Calculated properties

Ru₃Zr₂Hf in #123 by DFT-PBEsol (remark: without LO-TO splitting) => highest phonon wavenumber at q = 0 (without LO–TO splitting) 260 cm-1
Au₂LaGe₂ in #139 by DFT-PBEsol => calculated E_gap 0.00 eV
Ir₃Sc₄ in #166 by DFT (LDA) (remark: doubtful: it includes the strain energy of another functional's geometry) => E_f -0.92 eV atom⁻¹
PtCu3 in Pm-3m by r²SCAN+rVV10 => V/N 12.4 Å3/atom